1. InAlGa₂As₂Bi₂ in No. 6, +1.2% shear, axes [001] and [010]: DFT-PBEsol average nearest-neighbor distance 2.554 angstrom, shortest Al–neighbor distance in the first coordination shell 2.474 angstrom, longest Al–neighbour distance in the first coordination sphere 2.730 angstrom